Calculated properties

crystal; symmetry; theory; remark; result
Cu2GaAlO4; P-3m1, no. 164; an optimally tuned hybrid (PBE-based, with a spin-orbit correction); -; excess of the minimum direct energy gap over Eg as predicted by the optimally tuned hybrid 1.01 eV
C15 HfCo2; Fd-3m; DFT-r2SCAN; -; "ρ 12.03 g cm⁻³; ΔE vs. competing phases 22 meV/atom; E_coh per atom 5.55 eV atom⁻¹; density of states at the Fermi level 0.43 per eV per atom"
La2MgHfO6; P2_1/c, no. 14; DFT-r2SCAN; without LO-TO splitting; highest phonon wavenumber at q = 0 (without LO–TO splitting) 693 1/cm
ThCu2Ge2; I4/mmm, no. 139; DFT-r2SCAN; -; E_f -0.52 eV atom⁻¹